DFT results

α-quartz SiO₂ in P3₂21 by DD-r2SCANH -> calculated band gap 10.52 eV [experiment: band gap 9.0 eV (quartz, approximate)]
orthorhombic TaW₂ReB₂ in Fmm2 by DFT (r2SCAN) -> calculated band gap 0.00 eV